First-principles data

Q: What does rev-vdW-DF2 give for the reaction CH3CHCHC* → CH3CCHC* + H* on Ru(10-15)?
A: The length of the breaking C-H bond in the transition state is 1.58 Å, the magnitude of the TS imaginary frequency with the slab atoms held fixed is 828 1/cm, the transition-state net Bader charge of the adsorbate is -0.76 e and the ZPVE correction to the forward barrier height is -0.12 eV.